[rigid-ion Morse (force field)] SrCaSc₄O₈ in F4̄3m (remark: without LO-TO splitting): highest Γ-point phonon frequency = 792 cm^-1
[MACE-MPA-0 (machine-learned potential)] CsB₃S₅ in P1 (remark: without LO-TO splitting): highest Γ-point phonon frequency = 861 cm^-1
[r²SCAN] ordered In₀.₅Al₀.₅P in P4̄m2, under 1 GPa (remark: without LO-TO splitting): highest Γ-point phonon frequency = 436 cm^-1
[N12] CdZnSSe in P4̄m2 (remark: without LO-TO splitting): highest Γ-point phonon frequency = 297 cm^-1
[PET-OMAD-S (machine-learned potential)] CsCl-type TiRu, shear strain of +4.5% between the [001] and [110] directions (remark: without LO-TO splitting): highest Γ-point phonon frequency = 228 cm^-1
[HSE06] RhTeS₂ in C2/m, under biaxial strain of +0.8% in the (001) plane (remark: without LO-TO splitting): highest Γ-point phonon frequency = 370 cm^-1
[r²SCAN] B2 IrAl in Pm-3m, -1.5% uniaxial strain along [001] (remark: without LO-TO splitting): highest Γ-point phonon frequency = 299 cm^-1
[PET-OMat-S (machine-learned potential)] WNi₆Zn in P4/mmm, under biaxial strain of +2% in the (001) plane (remark: without LO-TO splitting): highest Γ-point phonon frequency = 272 cm^-1